Calculated properties

Formula	Symmetry	Case	Method	Remark	Result
V3Cr3Si2	R32, No. 155	-	DFT (LDA)	-	DOS near EF (about ±0.4 eV) 0.622 states/eV per atom
Fe8Co4Ni3Pd	Pmm2, No. 25	-	optB88-vdW	-	DOS near EF (about ±0.4 eV) 1.170 states/eV per atom; spin polarization ratio near the Fermi energy -21.14 %; maximum atom-resolved spin moment 2.639 μB
Sn3SiGe4	P-43m, No. 215	-	DFT (PBEsol)	-	DOS near EF (about ±0.4 eV) 0.059 states/eV per atom
NiP3 (nickel triphosphide)	Im-3, No. 204	neutral Vac(Ni) defect, 32-atom cell	DFT (LDA)	-	DOS near EF (about ±0.4 eV) 0.370 states/eV per atom
CuNi3Zn4	I4/mmm, No. 139	under +1.6% of biaxial strain in the (001) plane	DFT (PBEsol)	-	DOS near EF (about ±0.4 eV) 0.397 states/eV per atom
Ta2NbC3	P-3m1, No. 164	neutral Vac(C) defect (next to 6 Ta), 24-atom cell	DFT (r2SCAN)	-	DOS near EF (about ±0.4 eV) 0.352 states/eV per atom
TiNb4CN4	C2/m, No. 12	-	DFT (PBEsol)	-	DOS near EF (about ±0.4 eV) 0.420 states/eV per atom
alpha-Ta2C	P-3m1	under -1.5% of biaxial strain in the (0001) plane	DFT (PBE)	-	DOS near EF (about ±0.4 eV) 0.262 states/eV per atom
HfTa3Se3O5	Pmm2	-	DFT (PBE)	-	DOS near EF (about ±0.4 eV) 0.377 states/eV per atom
Mn3IrN	Pm-3m, No. 221	Pb(Ir) defect, 25% Pb	DFT (PBEsol)	doubtful	DOS near EF (about ±0.4 eV) 1.158 states/eV per atom
CsTeSeO6	Imma, No. 74	neutral Vac(Cs) defect, 36-atom cell	DFT (PBE)	-	DOS near EF (about ±0.4 eV) 0.102 states/eV per atom
BaCaNb2O6	P4/mmm, No. 123	-	revTPSS	-	DOS near EF (about ±0.4 eV) 0.240 states/eV per atom
Hf4ZrCN4	Cm, No. 8	neutral Vac(Hf) defect (site 2 of 4), 30-atom cell	DFT (PBEsol)	-	DOS near EF (about ±0.4 eV) 0.237 states/eV per atom
HfTiN	Pmn21, No. 31	neutral N(i) defect, 24-atom cell	DFT (r2SCAN)	-	DOS near EF (about ±0.4 eV) 0.452 states/eV per atom
Zr3Ti4NbN8	Pm	S substituting for N (site 3 of 8), 12.5% S	DFT (PBE)	-	DOS near EF (about ±0.4 eV) 0.375 states/eV per atom
MgAuGa	P-62m, No. 189	In(Au) defect (next to 6 Ga and 3 Mg), 16.7% In	DFT (PBEsol)	-	DOS near EF (about ±0.4 eV) 0.340 states/eV per atom
Fe3Rh3SiGe2	P-6	-	rev-vdW-DF2	-	DOS near EF (about ±0.4 eV) 0.846 states/eV per atom; spin polarization ratio near the Fermi energy -60.30 %; maximum atom-resolved spin moment 2.608 μB
VTiSi4	C2/m, No. 12	-	DFT (PBEsol)	-	DOS near EF (about ±0.4 eV) 0.450 states/eV per atom
Ti3CN2	P-3m1	B substituting for N, 25% B	LAK	doubtful: the cell isn't fully relaxed	DOS near EF (about ±0.4 eV) 0.336 states/eV per atom
HfMo2	Fd-3m, No. 227	Nb(Hf) defect, 1 in 8	DFT (r2SCAN)	-	DOS near EF (about ±0.4 eV) 0.515 states/eV per atom
Pd5CdSe	P4/mmm, No. 123	Pt(Pd) defect (11-fold site), 20% Pt	BLYP	-	DOS near EF (about ±0.4 eV) 0.357 states/eV per atom
Cu3Ge (copper germanide)	P-6m2, No. 187	Fe(Cu) defect (next to 12 Cu), 16.7% Fe	DFT (PBEsol)	-	DOS near EF (about ±0.4 eV) 0.472 states/eV per atom; spin polarization ratio near the Fermi energy -29.70 %; net spin magnetic moment per cell 2.782 μB; maximum atom-resolved spin moment 2.664 μB
CoNi3Si8	Pm-3m, No. 221	-	MS2	-	DOS near EF (about ±0.4 eV) 0.189 states/eV per atom
WGe2 (tungsten digermanide)	I4/mmm, No. 139	-	MS2	-	DOS near EF (about ±0.4 eV) 0.278 states/eV per atom
InBAsBi	R3m, No. 160	Se(Bi) defect, 25% Se	DFT (PBE)	doubtful	DOS near EF (about ±0.4 eV) 0.205 states/eV per atom
CdCoO2	R-3m, No. 166	Ga(Cd) defect, 25% Ga	DFT (PBEsol)	-	DOS near EF (about ±0.4 eV) 0.680 states/eV per atom; spin polarization ratio near the Fermi energy -94.57 %; net spin magnetic moment per cell 11.17 μB; maximum atom-resolved spin moment 2.441 μB
B2 nickel monoaluminide	-	Ga(Al) defect, 25% Ga	DFT (r2SCAN)	-	DOS near EF (about ±0.4 eV) 0.441 states/eV per atom
Li4CuFeCl8	C2/m	Zn substituting for Li (site 2 of 2), 1 in 8	DFT (PBEsol)	-	DOS near EF (about ±0.4 eV) 0.295 states/eV per atom; spin polarization ratio near the Fermi energy -75.63 %; net spin magnetic moment per cell 8.995 μB; maximum atom-resolved spin moment 3.464 μB
HfZr2TiN4	Pmm2, No. 25	-	DFT (LDA)	-	DOS near EF (about ±0.4 eV) 0.374 states/eV per atom
ZnPb	Pm-3m	Mg substituting for Zn, 1 in 16	AM05	-	DOS near EF (about ±0.4 eV) 0.459 states/eV per atom
CuPt-ordered Ga2AsSb	R3m	-	PBE+D3(BJ)	-	DOS near EF (about ±0.4 eV) 0.048 states/eV per atom
Cu12AlZnBi2	P-6m2, No. 187	-	DFT (PBE)	-	DOS near EF (about ±0.4 eV) 0.307 states/eV per atom